First-principles data

Na3ScSb2Te6 [C2/m] was studied in r2SCAN+rVV10, where its first-neighbor distance r(Sc–Te) equals 2.95 Å, its first-neighbor distance r(Sb–Te) equals 3.06 Å and its first-neighbor distance r(Na–Te) equals 3.19 Å.
Within r2SCAN shifted to the HSE06 gap, CuTiF6 (copper(II) hexafluorotitanate) [C2/c] is found to have a photon energy hν at the 1 per micron onset of direct absorption of 4.69 eV, a theoretical onset–gap separation (E_onset − E_gap) of 0.09 eV, a photon energy hν at the 10 per micron onset of direct absorption of 4.70 eV, an optical absorption coefficient for vertical transitions at a wavelength of 589 nm of 0.00 per μm and a maximum theoretical PV efficiency for a 0.5-micrometer-thick absorber (direct absorption only) of 0.0 %.
Within HSE06, Cs2NpBr4Cl2 [C2/m] is found to have a theoretical band gap of 3.25 eV.
Within r²SCAN, intermetallic Ba2Pd3AgIn4 [P-4m2] is found to have a Bader partial charge averaged over Ba sites of 1.28 e, a Bader partial charge averaged over Pd sites of -0.94 e, a Bader partial charge averaged over Ag sites of -0.54 e and a Bader partial charge averaged over In sites of 0.19 e.
ScCo6Ga6 [Immm] was studied in r²SCAN, where its electric field gradient (EFG) V_zz at scandium nuclei equals -1.10 ×10²¹ V/m², its EFG asymmetry parameter η at the Sc site equals 0.32, its absolute value of the nuclear quadrupole coupling constant of scandium equals 5.85 MHz and its highest-frequency Sc NQR line equals 1.24 MHz.
La8As4P3S [R-3m] was studied in r2SCAN+rVV10, where its Bader partial charge averaged over La sites equals 1.68 e, its Bader partial charge averaged over As sites equals -1.69 e, its Bader partial charge averaged over P sites equals -1.76 e and its Bader partial charge averaged over S sites equals -1.43 e.
Within r²SCAN, Pd5Sn [Cmme] (remark: metallic, and in good metals electrons carry most of the heat) is found to have a K/μ of 3.65, a longitudinal sound velocity of 4.53 km s⁻¹, a speed of sound (transverse waves) of 2.03 km s⁻¹, a Debye sound velocity v_D of 2.29 km s⁻¹, a Debye temperature θ_D of 273 K and a κ_L,min of 0.77 W/m-K.
MoO(P2O7) [C2/m] was studied in r2SCAN+rVV10, where its effective hole mass for density of states calculations equals 12 m_0, its effective density of states at the valence band edge at 300 K equals 9.8e+20 per cm³ and its valence-band separation E_v1 − E_v2 equals 0.26 eV.
Within r²SCAN, intermetallic ScZrAgIn [F-43m] is found to have a bare intraband plasma frequency ħω_p of 2.55 eV, an energy of the lowest plasmon mode of 12.73 eV, an absorptance averaged over the solar spectrum in the opaque limit of 47 %, a luminous transmittance T_lum for a 10 nm thin film of 31 % and a mean imaginary part of the interband dielectric function from 800 to 2500 nm of 37.
ZnCrTeO6 [P-31c] was studied in r²SCAN, where its 5p orbital population per Te atom (occupied states) equals 1.2, its occupied Te 5p band center relative to the valence band maximum equals -6.30 eV, its 2p orbital population per O atom (occupied states) equals 5.0 and its occupied O 2p band center relative to the valence band maximum equals -3.54 eV.
iron rhodium silicide (Fe3Rh4Si) [I4/mmm] was studied in r²SCAN, where its 3d-projected local density of states at the Fermi level per eV per iron atom equals 0.64, its 4d-projected local density of states at the Fermi level per eV per rhodium atom equals 0.33 and its 3p-projected local density of states at the Fermi level per eV per silicon atom equals 0.15.
Within r²SCAN, Y2Mg2Cu3 [C2/m] is found to have an ε′(633 nm) of -6.7 and an imaginary part of the relative permittivity at 633 nm of 14.